DFT results

Compound; Case; Functional; Remark; Result
bond cleavage in adsorbed MoOI4 yielding MoI4* + O* on the Mo/Si termination of tetragonal MoSi2(110); -; harmonic transition-state theory on r2SCAN+rVV10//rev-vdW-DF2; the same calculation in rev-vdW-DF2 missed its lab check on barriers; "log10 of the rate constant of the forward reaction in s⁻¹ at 200 °C 6.0; log10 of the rate constant of the forward reaction in s⁻¹ at 300 °C 7.1; log10 of the rate constant of the forward reaction in s⁻¹ at 400 °C 7.9; log10 of the reverse rate coefficient in s⁻¹ per surface site at 300 °C, for unit coverages of the reacting species -0.3; log10 of the reaction probability per gas-surface collision at 300 °C 0.0"
IM2 along the aqueous-phase pathway for Si–N bond breaking by the OH⁻ anion in the Si(NH2)2F-NHSiH3 cluster model of silicon nitride; "3 further explicit waters, etchant at 1 mol/L, associative path; at this point: adduct"; ωB97M-V/SMD//B3LYP-D4; -; "Si-N WBO (bond to leaving group) 0.33; IAO charge on the central Si atom 1.80 e; q_IAO(leaving N) -0.96 e; WBI(Si–O, new bond) 0.73"
symmetric Mo(110)/a-Al2O3/Mo(110) capacitor structure; heterointerface 1; DFT-PBEsol; "one small model of the interface; the same calculation in HSE06 failed its lab check on electron barriers"; hole barrier Φh (EF to oxide VBM) 2.52 eV
SiO2 (amorphous, Si:OH = 6:1, model formula Si36O75H6); one NH3 molecule, at the bottleneck of one simulation cell, centered 0.6 Å from the nearest atom of the unperturbed glass, shortest guest–host contact H···O 2.01 Å; r2SCAN on r2SCAN+rVV10 geometries; "not checked against measurements; the glass is a bond-switching model; what the saddle joins is unconfirmed; the barrier is only a lower bound for its path; a lower path may be missing"; "permeation barrier (highest point on the lowest-barrier path through the glass, relative to the free gas) 0.74 eV; diffusion barrier (highest point on the lowest-barrier path through the glass, relative to the lowest-energy site) 1.39 eV"